Calculated properties

Q: What does r2SCAN give for a Ga atom (bonded to 4 O; 2.71 Å from the defect) at interstitial H (charge -1; as H on metal; nearest metals In at 1.8 Å, In at 2.0 Å, Ga at 2.7 Å, Zn at 2.7 Å and Zn at 3.0 Å) in amorphous form of InGaZnO4 (remark: such values missed their lab check; a learned potential made the glass; usually not the lowest form at this charge; includes a lasting rearrangement of the glass; the sign means little, as η is near 1)?
A: The ⁷¹Ga quadrupolar coupling constant C_Q is 14.4 MHz and the electric field gradient asymmetry parameter is 0.96.